Calculated properties

According to r²SCAN, monoclinic Nb2P3O12 (space group C2/c, #15) has a permittivity at 633 nm (ε1) of 3.0 and a permittivity at 633 nm (ε2) of 0.00.
According to r²SCAN, tetragonal Ga3Ni2Fe (space group P4/mmm, #123) has a formation energy of -0.24 eV/atom.